First-principles data

compound, functional, remark, "Eb at the lowest-energy site, relative to the free atom (positive = bound) [eV]", saddle-point energy for permeation relative to the free atom [eV]
"one V atom on a defect-free, freestanding hexagonal SiO2 bilayer", RPBE on r2SCAN+rVV10 geometries, the same calculation in r2SCAN+rVV10 missed its lab check, -0.02, 0.82